Calculated properties

When SrAgSF(001) (space group No. 129) (a half-occupied layer of Ag termination above S, from the bulk band edges) is calculated with HSE, the electron affinity is 3.33 eV.

We ran r²SCAN with HSE06 band edges on a P vacancy in Cd₂SnSiP₄ (space group No. 82) and found that its transition level above valence band (+1/0) is 0.96 eV, its transition level below conduction band (+1/0) is 1.00 eV, its transition level above valence band (0/-1) is 1.20 eV and its transition level below conduction band (0/-1) is 0.75 eV.

When the (103) surface of CaAu2Ge2 (space group I4/mmm) (ending in Au over Ge) is calculated with r²SCAN, the tensile surface stress averaged over directions is 1.1 N/m.

When a (100)-oriented surface of CdAs₂ (cadmium diarsenide) (space group No. 98) (2 As termination above As, from the bulk band edges) is calculated with r²SCAN+rVV10, the ionization energy is 5.37 eV.